First-principles data

## OH-terminated α-cristobalite SiO₂(101) bearing 4.9 single Si–OH groups per square nanometer, surface O atom (bonded to H and Si, and to Al of the adsorbate; 0.1 Å below the adsorbate-free surface's top heavy atom) beside the adsorbed product of the step O-AlEt2* + O3 → O-AlEt(OOOEt)* (earlier: AlEt3 monomer binds at O-H and loses Et as C2H6), areal coverage of 0.61 per square nanometer
r2SCAN on r2SCAN+rVV10 geometries results
remark: the product may have lower forms
atoms-in-molecules (AIM) charge on O in the ground state: -1.52 e
O Bader charge (core-hole state, incl. hole charge): -0.95 e

## bare α-Al2O3(0001), surface O atom (bonded to Al, and to W of the adsorbate; 1.4 Å above the adsorbate-free surface's top heavy atom) beside reacted WOCl4 (split into Cl2OW (on Al and O) and 2 × Cl (on Al)), coverage 0.73 per nm²
r2SCAN on r2SCAN+rVV10 geometries results
remark: other products may be lower
atoms-in-molecules (AIM) charge on O in the ground state: -1.08 e

## amorphous HfO2 with 6.7 OH per nm², surface O atom (bonded to H and Hf, and to Al of the adsorbate; level with the adsorbate-free surface's top heavy atom; one of 2 alike) beside intact adsorbed AlMeCl2, coverage 0.84 per nm²
r2SCAN on r2SCAN+rVV10 geometries results
remark: one small patch, and a learned potential made the glass; partly dissociated, with a bond stretched by over 18%
atoms-in-molecules (AIM) charge on O in the ground state: -1.40 e
O Bader charge (core-hole state, incl. hole charge): -0.86 e

## hydroxylated hexagonal La₂O₃(0001) (10.0 OH/nm²), surface O atom (bonded to O and 3 La; 2.7 Å below the adsorbate-free surface's top heavy atom) beside reacted XeF2 (split into Xe (with no bond to the surface) and 2 × F (on La)), areal coverage of 0.83 per square nanometer
r2SCAN on r2SCAN+rVV10 geometries results
remark: one of several forms of this termination; the surface is metastable, as it has a lower form; other products may be lower; a little less sure, as it converged slowly
O Bader charge (core-hole state, incl. hole charge): -0.42 e

## ZrHfO₄ (#7), Ga–La complex (Ga_Hf–La_Zr), polar orthorhombic phase, Hf and Zr in alternate (001) planes, charge -2, atom: O with 1 Hf at 2.03 Å and 2 Zr at 2.11 to 2.12 Å, 2.7 Å from the defect
DFT-r2SCAN results
QTAIM atomic charge of O in the ground state: -1.29 e
Bader charge difference Δq of O (defective minus pristine crystal): 0.05 e

## bare (-111) surface of monoclinic ZrO₂, O atom (bonded to C and Al, and to Zr of the surface) of intact adsorbed AlMe2(OiPr), areal coverage of 0.75 per square nanometer
r2SCAN on r2SCAN+rVV10 geometries results
atoms-in-molecules (AIM) charge on O in the ground state: -1.36 e
O Bader charge (core-hole state, incl. hole charge): -0.80 e
Bader electrons gained by the adsorbate upon core-hole creation (overestimates the charge transfer): 0.18